First-principles data

When the Ti-vacancy pair (TiMg–VO) in magnesium oxide (charge 0, spin 1, about C4v symmetry, nucleus: Mg with 5 O at 2.09 to 2.11 Å, 4.08 Å from the atom with the most spin) is calculated with r2SCAN on HSE06 geometries, the quadrupole coupling eQVzz/h of ²⁵Mg is 1.66 MHz and the net spin on the atom (in its Voronoi cell) is -0.047 electrons. We ran GGA-PBEsol on the band of the bend of NH bonded to two Si (the higher in wavenumber of 2 such; one mode per cell) at the reacting site before the step N-MoF5* + N2H4 → N-MoF4(NHNH2)* + HF (earlier: MoF6 binds at N-H and loses F as HF; one surface proton had also moved) on β-Si3N4(0001) with 6.0 NH2/nm² and 6.0 NH/nm² (in-plane cell area of 1.5 nm²) (remark: such values missed their lab check in r2SCAN+rVV10) and found that its harmonic wavenumber is 1202 cm-1. We ran HSE06 ΔSCF on a Ge atom (bonded to 1 O at 1.79 Å and 3 Ge at 2.44 to 2.67 Å; 1.6 Å from the defect's centre; 1.5 Å into the Ge from the interface) at an O vacancy (charge 0; 0.9 Å into the Ge from the interface) in a stack of GeO2 on Ge(001) (remark: atoms' shifts narrowly missed their lab check; one small model of the interface) and found that its core-level Ge 2p binding-energy shift (relative to the mean line inside the Ge without the defect) is 0.49 eV. When the Ti_Rh + C_i defect complex in rhodium (No. 225) (108-atom host supercell) is calculated with RPBE on rescaled r2SCAN geometries (remark: not checked against measurements), the binding energy (of the most stable configuration found, positive if they attract) is 0.092 eV. We ran r²SCAN on Ge migration by the interstitial mechanism in ZrB2 (P6/mmm) and found that its Bader charge of Ge (at the transition state) is -0.24 e, its magnetic moment of Ge (at the transition state) is 0 μB, its relaxation volume (at the transition state) is 26.4 Å³ and its shortest Ge-B distance (at the transition state) is 1.79 Å. When ZnS (F-43m) (in tension along [100], other stresses relaxed) is calculated with HSE06 on r2SCAN geometries (remark: the same calculation in r2SCAN missed its lab check; in r2SCAN an instability sets in before the peak), the ideal tensile strength (estimated at r2SCAN's peak strain) is 32.4 GPa. We ran LC-ωPBE-D3(BJ)/SMD//B3LYP-D4 on wet NH2O⁻ etch of the Si-B bond of SiH2(OH)-BH3⁻ (boron-doped Si cluster) (direct mechanism with no adduct intermediate, 3 additional explicit waters, etchant concentration 1 mol/L) (remark: this method missed its lab check; continuum solvation is poor at so high a charge) and found that its Gibbs energy of the reactant complex relative to the separated reactants (25 °C) is 16.4 kJ/mol, its Gibbs energy of the first transition state relative to the separated reactants (H transfer, 25 °C) is 127.5 kJ/mol, its Gibbs energy of the intermediate relative to the separated reactants (with the bond whole, 25 °C) is 76.9 kJ/mol, its Gibbs energy of the second transition state relative to the separated reactants (Si-O forms and Si-B breaks, 25 °C) is 81.6 kJ/mol and its Gibbs energy of the product complex relative to the separated reactants (25 °C) is -79.2 kJ/mol. When aqueous-phase Ge(GeH3)(SiH3)2-H (initial state, bond at the dash not yet attacked) is calculated with B3LYP-D4/C-PCM, the Ge-H distance (bond to the leaving group) is 1.547 Å. We ran GGA-PBEsol on Ge substituting for Rh at the Σ3 (112)[1-10] symmetric tilt grain boundary in RhAl with the CsCl structure (one segregated atom for every 0.87 nm² of boundary) (remark: not checked against measurements) and found that its segregation energy from a substitutional site in bulk RhAl (negative if bound) (most stable site) is -1.21 eV. We ran r2SCAN on HSE06 geometries on the La-vacancy pair (LaAl–VO) in sapphire (alumina) (charge +1, spin 1/2, about C1 symmetry, nucleus: Al with 5 O at 1.78 to 2.00 Å, 2.94 Å from the atom with the most spin) (remark: the isotropic part lacks core polarization) and found that its isotropic ²⁷Al hyperfine coupling a is 85.2 MHz and its axial ²⁷Al hyperfine coupling b (A∥ = a + 2b) is 10.5 MHz. When the reaction Ti(CH3)2Cp2* → Ti(cyclo[CCHCHCHCH])(CH3)2(Cp)* + H* on Si-terminated C54-TiSi2(111) precovered with 2.8 (Cp) per nm² (in-plane cell area 1.82 nm²) is calculated with harmonic transition-state theory on RPBE//rev-vdW-DF2 (remark: the surface itself rearranges; may be too fast, as any rise to the separated fragments isn't counted; the reactant is unbound in this method, so this means little), the log10 of the forward rate constant in s⁻¹ (200 °C) is -16.6, the log10 of the forward rate constant in s⁻¹ (300 °C) is -11.9 and the log10 of the forward rate constant in s⁻¹ (400 °C) is -8.6. When Pd_4 on clean rutile TiO2(110) (non-reacted adsorption configuration) is calculated with HSE06+D3(BJ)//r2SCAN+rVV10 (remark: the same calculation in r2SCAN+rVV10 missed its lab check; depends on the slab's thickness), the energy of the heaped or upright form less the flat-lying form is -0.15 eV. When the reaction Si3H8* + F* → SiH3SiH2SiH2* + HF* on Si-terminated NbSi2(10-12) precovered with 16.3 F per nm² (1.53 nm² cell) is calculated with r2SCAN+rVV10//rev-vdW-DF2 (remark: the same calculation in rev-vdW-DF2 missed its lab check on clean surfaces' barriers; the layer has a lower arrangement that the search missed; the surface itself rearranges; the layer rearranges into a lower form than its reference; may include a further rebuilding of the surface; it binds differently on the clean surface; the clean surface's value is doubtful), the energy of the transition state less that on the clean surface, both relative to the gas is 1.58 eV. We ran HISS on interstitial H near the interface of amorphous Al2O3 on amorphous Si3N4 (2.3 Å into the amorphous Si3N4 from interface 2, bonded to 1 N at charge +1, bonded to 1 Al + 1 Si at charge -1) (remark: one site in one model; a metastable level in HSE06; the H stays a proton, with its electrons on the stack's own atoms; the same calculation in HSE06 missed its lab check) and found that its transition level above valence band of amorphous Si3N4 (+1/0) is 4.33 eV. When Al(C2H5)2(dmap) adsorbed on Al-terminated NiAl(100) (dmap: 1-dimethylamino-2-propoxide) is calculated with optB88-vdW//rev-vdW-DF2 (remark: the same calculation in rev-vdW-DF2 missed its lab check), the adsorption energy (negative if bound) is -2.42 eV and the formation energy (against Al(s), CH4(g), H2O(g), NH3(g) and H2(g)) is 3.04 eV. We ran r2SCAN ΔSCF on an In atom (neighbours O at 2.03, 2.13, 2.22, 2.26, 2.41 and 2.41 Å; nearest metal Ga at 3.00 Å) in amorphous oxide with a metal composition of In:Ga:Zn = 1:4:1 (quenched structure 4, no defects) (remark: not checked against measurements; a learned potential made the glass) and found that its core-level In 3d binding-energy shift (relative to its element's mean in the defect-free film) is 0.39 eV.